crystal  symmetry  system  theory  remark  E$_{rel}$ (q = 0, from the q = +1 geometry) [eV]  mean number of phonons emitted (Huang–Rhys factor) on relaxing in charge state 0 from the charge +1 geometry
o-hafnium dioxide  Pca2$_{1}$, #29  hydrogen interstitial defect, net magnetization 0 μB (q = +1), 1 μB (q = 0)  r2SCAN  one charge is never the lowest (negative U); from an extrapolated curve; such values missed their lab check  1.34  31